Calculated properties

According to DFT (r2SCAN), AgBiF₅ (C2/c) has an atomic volume of 17.6 A^3/atom. At the DFT (r2SCAN) level, CeCr₂B₆ (Immm) (remark: metallic, and in good metals electrons carry most of the heat) shows a Pugh's ductility index (B/G) of 1.15, a longitudinal sound velocity of 9.31 km/s, a speed of sound (transverse waves) of 5.91 km/s, an average sound speed v_avg of 6.50 km/s, a Debye temperature of 923 K and a theoretical minimum κ_L of 2.7 W m-1 K-1.